Calculated properties

At the DFT (PBEsol) level, grain-boundary diffusion of Cu along the (11-22)[1-100] symmetric tilt boundary of hcp Ru (remark: the same calculation in r2SCAN missed its lab check) shows an E_seg relative to the most stable bulk Ru site (negative = bound) of -0.27 eV.

According to optB88-vdW//rev-vdW-DF2, SiH3Cl* dissociation to SiH2Cl* + H* on the (111) face of Si-terminated NiSi2 carrying 5.2 CH2CHCH2 per nm² (slab cell with a surface area of 1.15 nm²) (remark: the same calculation in rev-vdW-DF2 missed its lab check on clean surfaces' barriers; the surface itself rearranges; the layer has a lower arrangement that the search missed; the layer rearranges into a higher form than its reference, and a lower one may exist; the search may have missed a lower arrangement of the layer) has an energy barrier for the surface reaction from the adsorbed initial state of 1.60 eV and a reverse activation energy relative to the separately adsorbed products of 2.19 eV.

According to DFT (r2SCAN), Sc at the Σ3 (110) twist grain boundary in bcc Mo (one solute atom per 0.84 nm²) (remark: not checked against measurements) has a FS segregation energy with the solute in its most stable site on either fracture surface, substitutional site in bulk Mo as zero (negative = bound) of -1.09 eV.

At the PBEsol on r2SCAN geometries level, Mg diffusing by the vacancy mechanism in TaN (tantalum nitride) in P-62m, No. 189 (substituting for Ta, as a complex with a vacant Ta site) (remark: not checked against measurements; may not be converged with the cell's size) shows a vacancy–solute binding energy, positive for attraction of -0.44 eV.

At the rev-vdW-DF2 level, the band of the O-H stretch of weakly hydrogen-bonded OH bonded to Si (one mode per cell) at the reacting site before the step O-SiMe3* + ZrCp(NMe2)3 → O-Zr(C5H5)(NMe2)2* + SiMe3(NMe2) (earlier: SiMe3(NMe2) binds at O-H and loses NMe2 as HNMe2) on α-cristobalite SiO2(101) slab bearing 4.9 single silanols (≡Si-OH) per square nanometer of surface (1.6 nm² per periodic cell) (remark: such values missed their lab check in r2SCAN+rVV10) shows a harmonic normal-mode frequency of 3535 cm-1.

According to DFT (r2SCAN), a Zn atom (bonded to 4 O; 3.03 Å from the defect) at interstitial H (charge +1; as a hydroxyl; nearest metals Ga at 2.5 Å, Zn at 2.6 Å, Zn at 2.9 Å, Zn at 2.9 Å and Zn at 3.0 Å) in amorphous Ga-Zn-O with Ga:Zn = 1:5 (remark: not checked against measurements; a learned potential made the glass; without the cell's charged background, about 0.2 eV higher per unit of positive charge; with the core hole its sign may differ) has a Zn 1s binding energy shift without final-state effects, relative to the Zn average in the defect-free film of 0.08 eV and an initial-state ΔBE(Zn 1s) vs. the same atom without the defect of 0.10 eV.

At the HSE06 (relaxed in HSE06) level, interstitial O in amorphous In2O3 (at a site where it rests at charge 0 as a peroxide ion, with O bonded to In at 2.12 Å, In at 2.20 Å, and O bonded to In at 2.17 Å, In at 2.21 Å) (remark: a learned potential made the glass; not checked against measurements, and a related check on crystals missed; one site in one model; includes a lasting rearrangement of the glass) shows a charge-state transition level (0/1−) under the CBM of 0.33 eV, a charge-state transition level (1−/2−) under the CBM of 1.09 eV, a charge-state transition level (0/2−) referenced to the VBM of 1.44 eV, a charge-state transition level (0/1−) referenced to the VBM of 1.81 eV and a charge-state transition level (1−/2−) referenced to the VBM of 1.06 eV.

At the HSE06 ΔSCF on r2SCAN geometries level, a Zn atom (neighbours O at 2.01, 2.03, 2.06, 2.15 and 2.38 Å; nearest metal Zn at 2.98 Å) in amorphous Ga-Zn-O with Ga:Zn = 5:1 (defect-free, melt-quenched sample 6) (remark: not checked against measurements; a learned potential made the glass) shows a Zn 2p core-level shift (CLS) from the mean Zn binding energy in the pristine film of 0.02 eV.